crystal, symmetry, case, method, result
C4 Pt1 Si4 Sn1, "P3m1, #156", (11-20)-plane biaxial strain: +1%, PET-OMat-S (machine-learned potential), lowest optical phonon at the zone centre (negative if imaginary) 52.94 cm⁻¹
C5 N1 V3 Zr3, "P4/mmm, #123", -, r²SCAN, density 6.204 g/cm³; mean distance to the nearest neighbour 2.184 Å; lattice constant a 3.185 Å; lattice constant c 13.21 Å; mean distance from the Zr site to its 6 nearest neighbours 2.235 Å